Q: What does rev-vdW-DF2//r²SCAN+rVV10 give for initially bare CoSi2(111), ending in a Si-Co-Si trilayer, after adsorbing 3.6 O per nm² (1.10 nm² cell) (remark: a rebuilt layer, which a real surface needn't reach)?
A: The work function is 5.43 eV and the change in work function from the unmodified surface is 0.13 eV.

Task: estimate the optB88-vdW//rev-vdW-DF2 result for the reaction Rh(hfac)(CO)2* → Rh(hfac)(CO)* + CO* on Rh(211) precovered with 5.6 Al per nm² (1.78 nm² cell, hfac: hexafluoroacetylacetonate) (remark: the same calculation in rev-vdW-DF2 missed its lab check on clean surfaces' barriers; it may split as it lands).
Answer: activation barrier from the adsorbed reactant 0.26 eV